First-principles data

Task: estimate the scalar-relativistic r2SCAN result for the isolated neutral Cd–Ba diatomic system (lowest electronic state found, classical scattering by the repulsive part of the potential, by centre-of-mass energy) (remark: not checked against measurements).
Answer: σMT(E = 100 eV) 5.66 Å², σMT(E = 300 eV) 3.62 Å², σMT(E = 1000 eV) 2.08 Å² and σMT(E = 3000 eV) 1.12 Å²

Task: estimate the DFT-r2SCAN result for an In atom (bonded to 5 O; 3.33 Å from the defect) (the lower in coupling of 2 such) at an O vacancy holding one H (charge -1; as H on metal; the missing O was bonded to 2 In, 1 Ga and 1 Zn; nearest metals In at 2.0 Å, Zn at 2.0 Å, Ga at 2.5 Å, In at 2.6 Å and Zn at 3.1 Å) in amorphous indium gallium zinc oxide with an atomic ratio of In:Ga:Zn = 1:3:6 (remark: such values missed their lab check, which had only other elements; a learned potential made the glass; the structure isn't a minimum in HSE06; metals trap two of the electrons, and in HSE06 such forms are almost never as stable as charge +1; includes a lasting rearrangement of the glass; the sign means little, as η is near 1).
Answer: ¹¹⁵In nuclear quadrupole coupling constant (C_Q) -209 MHz and electric field gradient asymmetry parameter 0.92

Task: estimate the r2SCAN ΔSCF on r2SCAN+rVV10 geometries result for a Si atom (in SiH3; bonded to 3 H, and to O of the surface) of reacted SiH4 (split into SiH3 (on Hf and O) and H (on Hf)) on pristine (001) facet of m-HfO2 (coverage 0.95 per nm²) (remark: not checked against measurements; the surface is metastable, as it has a lower form; other products may be lower).
Answer: EB(Si 2p3/2) − EB(Si 2p3/2 of Si bonded to 4 H in gas-phase SiH4) 0.45 eV, initial-state part of BE(Si 2p3/2) − BE(2p3/2 of Si bonded to 4 H in SiH4 gas) 1.94 eV and final-state contribution to the Si 2p3/2 core-level shift relative to Si bonded to 4 H in gas-phase SiH4 -1.49 eV

Q: What does r2SCAN-D4//ωB97X-D3(BJ) give for the gas-phase dissociative electron attachment e⁻ + Se(SMe)2 → Se(SMe) + SMe⁻ (remark: not checked against measurements)?
A: The thermodynamic threshold (T = 0 K) is 0.32 eV.

Task: estimate the PBE0-D3(BJ)//ωB97X-D3(BJ) result for gas-phase ion-pair production with cation rearrangement (e⁻ + C6F14 → CF3CF2CFCF2CF2CF3⁺ + F⁻ + e⁻) (parent molecule: perfluorohexane) (remark: not checked against measurements).
Answer: thermodynamic threshold (T = 0 K) 10.75 eV

Task: estimate the B2GP-PLYP-D3(BJ)//ωB97X-D3(BJ) result for the gas-phase dissociative ionization e⁻ + SnF4(OH2) → SnF3(OH2)⁺ + F + 2 e⁻ (remark: not checked against measurements).
Answer: thermodynamic threshold (T = 0 K) 12.95 eV

Task: estimate the PBE0-D3(BJ)//ωB97X-D3(BJ) result for the gas-phase dissociative ionization e⁻ + TiCp(OMe)3 → Ti(OMe)3 + Cp⁺ + 2 e⁻ (remark: not checked against measurements).
Answer: thermodynamic threshold (T = 0 K) 11.13 eV

Q: What does DFT-PBEsol give for wurtzite AlN with Zn on 6.25% of the cation sites and Mo on 2.08% of the cation sites (stress-free, one quasi-random Al44Zn3MoN48 cell, single domain) (remark: the same calculation in r2SCAN+rVV10 missed its lab check)?
A: The d33 is 6.9 pm/V, the d31 is -2.8 pm/V, the d15 is -3.1 pm/V and the effective thin-film piezoelectric constant d33,f, clamped in plane, along c is 5.07 pm/V.

Task: estimate the transition-state theory on r2SCAN+rVV10 result for the reaction C4H10O3P* + H2O → BuPO3H2 + OH* at a full inhibitor layer of butylphosphonic acid (bound by BuPO3H2 + OH* → PC4H10O3* + H2O; 4.7 per nm²) on non-crystalline Ta2O5 with 4.7 surface OH groups per square nanometer (1.27 nm² cell, gas at 10 Pa) (remark: this method missed its lab check on layers' densities and losses; a higher saddle may lie on the way; no saddle was found; one patch of a glass that a learned potential made; the barrier from the intact adsorbed state is unknown; the loss may only thin the layer; the reference surface relaxed to a lower form; the slab has a lower form).
Answer: log10(r_net / s⁻¹) per site at 150 °C, competing reactions neglected -7.9, log10(r_net / s⁻¹) per site at 250 °C, competing reactions neglected -4.6, log10(r_net / s⁻¹) per site at 350 °C, competing reactions neglected -2.3 and log10(r_net / s⁻¹) per site at 450 °C, competing reactions neglected -0.7

Q: What does optB88-vdW//rev-vdW-DF2 give for the surface reaction of acac ligands with adsorbed HCOOH to adsorbed Hacac and HCOO on Ru(10-11) (Hacac: acetylacetone (enol), acac: acetylacetonate) (remark: not checked against measurements)?
A: The surface reaction energy ΔE, each adsorbate in its own cell is -0.30 eV.

Task: estimate the PBEsol ΔSCF on r2SCAN geometries result for the (N_{i}–Te_{Si}) defect complex in diamond cubic silicon (#227) (charge +1, atom: Te with 4 Si at 2.56 to 2.99 Å, part of the defect) (remark: such values missed their lab check, which had only other elements; one k-point can split like atoms by about 0.3 eV).
Answer: Te 3d binding energy minus that of tellurium substituting for silicon in charge state +2 -0.84 eV

Task: estimate the r2SCAN+rVV10//rev-vdW-DF2 result for hydrogen transfer from adsorbed CH2CH to the Si-terminated TiSi(210) surface (b < c < a setting) to form adsorbed CH2C (remark: not checked against measurements).
Answer: surface reaction energy ΔE, each adsorbate in its own cell 0.34 eV

Task: estimate the ωB97M(2)//PBE0-D3(BJ) result for the gas-phase reaction CH3CH(CH3)NHCCH → CH3CHNHCCH + CH3 (remark: not checked against measurements).
Answer: reaction enthalpy at 298 K 358.1 kJ/mol

Task: estimate the DFT-HSE06 result for N on O's site next to N on O's site in alpha-quartz SiO2 (P3221) (charge -1, spin 1/2, about C1 symmetry, nucleus: O with 2 Si at 1.60 to 1.63 Å, 2.68 Å from the atom with the most spin) (remark: HSE06, which gave the structure, may spread the hole too far).
Answer: ¹⁷O A-tensor eigenvalue of smallest magnitude -7.93 MHz, ¹⁷O A-tensor eigenvalue of intermediate magnitude -8.10 MHz, ¹⁷O HFC principal value Aii (greatest in magnitude) -19.3 MHz and core spin-polarisation contribution to A_iso(¹⁷O) 2.74 MHz

Task: estimate the ωB97M-V//ωB97X-D3(BJ) result for the gas-phase dissociation AlCl(NEtMe)⁺ (rearranged) → Al(NEtMe)⁺ + Cl (remark: not checked against measurements).
Answer: 0 K dissociation energy 4.35 eV

Q: What does transition-state theory on r2SCAN+rVV10 give for the reaction O-H* + MoOCl4 → O-MoOCl3* + HCl (first ligand exchange) on OH-terminated α-Al2O3(0001) with a bridging-OH coverage of 15.3 per nm² (1.37 nm² cell) (remark: this method missed its lab check on barriers; a lower path may exist; the products lie above the transition state)?
A: The log10(rate/s⁻¹) per free site from the gas at 1 Torr, 400 °C is 4.2, the log10 of the rate constant in s⁻¹ from an intermediate at 100 °C is 7.5, the log10 of the rate constant in s⁻¹ from an intermediate at 200 °C is 8.7, the log10 of the rate constant in s⁻¹ from an intermediate at 300 °C is 9.5 and the log10 of the rate constant in s⁻¹ from an intermediate at 400 °C is 10.0.